DFT results

AgCu2SbTe4 (I-42m) was studied in r2SCAN+rVV10, where its volume-normalised absorption cross-section of a small spherical particle in water over 400–700 nm equals 14 μm²/μm³ and its volume-normalised absorption cross-section of a small spherical particle in water over 700–1350 nm equals 6.4 μm²/μm³.
Pd3CuAg2 (P-3m1) was studied in r2SCAN, where its volume-normalised absorption cross-section of a small spherical particle in water over 400–700 nm equals 20 μm²/μm³ and its volume-normalised absorption cross-section of a small spherical particle in water over 700–1350 nm equals 5.3 μm²/μm³.
Within r2SCAN, Pt3AgZn4 (Pmmm) is found to have a volume-normalised absorption cross-section of a small spherical particle in water over 400–700 nm of 24 μm²/μm³ and a volume-normalised absorption cross-section of a small spherical particle in water over 700–1350 nm of 4.5 μm²/μm³.
Within r2SCAN+rVV10, BaSnP (P4/nmm) is found to have a volume-normalised absorption cross-section of a small spherical particle in water over 400–700 nm of 21 μm²/μm³ and a volume-normalised absorption cross-section of a small spherical particle in water over 700–1350 nm of 13 μm²/μm³.
HfZrNbPd (P4mm) was studied in r2SCAN, where its volume-normalised absorption cross-section of a small spherical particle in water over 400–700 nm equals 17 μm²/μm³ and its volume-normalised absorption cross-section of a small spherical particle in water over 700–1350 nm equals 4.1 μm²/μm³.
Within r2SCAN, TiNbAuZn (Pmmm) is found to have a volume-normalised absorption cross-section of a small spherical particle in water over 400–700 nm of 16 μm²/μm³ and a volume-normalised absorption cross-section of a small spherical particle in water over 700–1350 nm of 5.7 μm²/μm³.
LaY2P (R-3m) was studied in r2SCAN+rVV10, where its volume-normalised absorption cross-section of a small spherical particle in water over 400–700 nm equals 26 μm²/μm³ and its volume-normalised absorption cross-section of a small spherical particle in water over 700–1350 nm equals 7.9 μm²/μm³.
Pd7Pt2Ga2 (Imm2) was studied in r2SCAN, where its volume-normalised absorption cross-section of a small spherical particle in water over 400–700 nm equals 16 μm²/μm³ and its volume-normalised absorption cross-section of a small spherical particle in water over 700–1350 nm equals 3.7 μm²/μm³.
Within r2SCAN, Co2AsTe (P-6m2) is found to have a volume-normalised absorption cross-section of a small spherical particle in water over 400–700 nm of 22 μm²/μm³ and a volume-normalised absorption cross-section of a small spherical particle in water over 700–1350 nm of 5.5 μm²/μm³.
Ti5Si (R32) was studied in r2SCAN, where its volume-normalised absorption cross-section of a small spherical particle in water over 400–700 nm equals 11 μm²/μm³ and its volume-normalised absorption cross-section of a small spherical particle in water over 700–1350 nm equals 3.6 μm²/μm³.
Hf2Ni3AuAl2 (P3m1) was studied in r2SCAN, where its volume-normalised absorption cross-section of a small spherical particle in water over 400–700 nm equals 12 μm²/μm³ and its volume-normalised absorption cross-section of a small spherical particle in water over 700–1350 nm equals 7.2 μm²/μm³.
Within r2SCAN, Ca3Ga2Al4 (C2/m) is found to have a volume-normalised absorption cross-section of a small spherical particle in water over 400–700 nm of 13 μm²/μm³ and a volume-normalised absorption cross-section of a small spherical particle in water over 700–1350 nm of 4.6 μm²/μm³.
Within r2SCAN, VRuAu (P4/nmm) is found to have a volume-normalised absorption cross-section of a small spherical particle in water over 400–700 nm of 8.5 μm²/μm³ and a volume-normalised absorption cross-section of a small spherical particle in water over 700–1350 nm of 3.4 μm²/μm³.
HgBiAs (Cmcm) was studied in r2SCAN+rVV10, where its volume-normalised absorption cross-section of a small spherical particle in water over 400–700 nm equals 8.9 μm²/μm³ and its volume-normalised absorption cross-section of a small spherical particle in water over 700–1350 nm equals 2.0 μm²/μm³.
Within r2SCAN, SrCu3Ag2 (P6/mmm) is found to have a volume-normalised absorption cross-section of a small spherical particle in water over 400–700 nm of 32 μm²/μm³ and a volume-normalised absorption cross-section of a small spherical particle in water over 700–1350 nm of 3.3 μm²/μm³.
Sr3Au4Zn2 (C2/m) was studied in r2SCAN, where its volume-normalised absorption cross-section of a small spherical particle in water over 400–700 nm equals 26 μm²/μm³ and its volume-normalised absorption cross-section of a small spherical particle in water over 700–1350 nm equals 7.6 μm²/μm³.
Within r2SCAN, ScHf2InN (P4/mmm) is found to have a volume-normalised absorption cross-section of a small spherical particle in water over 400–700 nm of 10 μm²/μm³ and a volume-normalised absorption cross-section of a small spherical particle in water over 700–1350 nm of 6.4 μm²/μm³.
ZrNb2Al4 (I4/mmm) was studied in r2SCAN, where its volume-normalised absorption cross-section of a small spherical particle in water over 400–700 nm equals 14 μm²/μm³ and its volume-normalised absorption cross-section of a small spherical particle in water over 700–1350 nm equals 4.9 μm²/μm³.
Hf4NbC4 (I4/m) was studied in r2SCAN, where its volume-normalised absorption cross-section of a small spherical particle in water over 400–700 nm equals 16 μm²/μm³ and its volume-normalised absorption cross-section of a small spherical particle in water over 700–1350 nm equals 7.2 μm²/μm³.
Ta3NiB7 (Cmcm) was studied in r2SCAN, where its volume-normalised absorption cross-section of a small spherical particle in water over 400–700 nm equals 13 μm²/μm³ and its volume-normalised absorption cross-section of a small spherical particle in water over 700–1350 nm equals 4.3 μm²/μm³.
Sr3Rh2 (Cmmm) was studied in r2SCAN, where its volume-normalised absorption cross-section of a small spherical particle in water over 400–700 nm equals 21 μm²/μm³ and its volume-normalised absorption cross-section of a small spherical particle in water over 700–1350 nm equals 7.4 μm²/μm³.
tetragonal Pt2MnGa was studied in r2SCAN, where its volume-normalised absorption cross-section of a small spherical particle in water over 400–700 nm equals 16 μm²/μm³ and its volume-normalised absorption cross-section of a small spherical particle in water over 700–1350 nm equals 5.4 μm²/μm³.
Within r2SCAN, Np2Se5 (P4_2/nmc) is found to have a volume-normalised absorption cross-section of a small spherical particle in water over 400–700 nm of 20 μm²/μm³ and a volume-normalised absorption cross-section of a small spherical particle in water over 700–1350 nm of 6.9 μm²/μm³.
Within r2SCAN, Sr2PdIn7 (P-4m2) is found to have a volume-normalised absorption cross-section of a small spherical particle in water over 400–700 nm of 15 μm²/μm³ and a volume-normalised absorption cross-section of a small spherical particle in water over 700–1350 nm of 5.3 μm²/μm³.